Q: What does LDA give for a (001) film of HfPdSi (about 11 Å thick, with Ta for the outermost Si)?
A: The D(E) averaged from about 0.2 eV below to about 0.2 eV above EF is 0.930 states/eV per atom.